Computed values

Compound & Symmetry & System & Functional & Result \\
\hline
Nb3Si2Sn2Ti & P-6m2 & - & r²SCAN & mean density of states in a window of roughly ±0.4 eV centred on EF 0.504 states/eV per atom \\
Co2Ga2S5 & P63/mmc & on the lattice of Fe2Ga2S5 & rev-vdW-DF2 & mean density of states in a window of roughly ±0.4 eV centred on EF 0.422 states/eV per atom; spin polarization near the Fermi level 9.55 %; highest spin moment of any atom 0.649 μ_B \\